formula  system  method  remark  (-1/-2) charge transition level above the VBM of monoclinic HfO2 [eV]
O vacancy beside 2 Y dopants that replace 2 Hf near the m-HfO2(001)/amorphous SiO2 interface  0.2 Å into the monoclinic HfO2 from interface 1  r²SCAN  one site in one model; a metastable level in HSE06; the same calculation in HSE06 missed its lab check  2.56